Calculated properties

* IrPd2Zn5 in I4/mmm, (100) surface, 3.9 Å film: DFT (PBEsol) (remark: doubtful) density of states within about 0.2 eV of the Fermi level 0.472 states/eV per atom
* LiMoS2 in P-1, neutral Mo-on-Li antisite (site 1 of 2), 32-atom cell, from the pure elements: DFT (PBEsol) formation energy 3.05 eV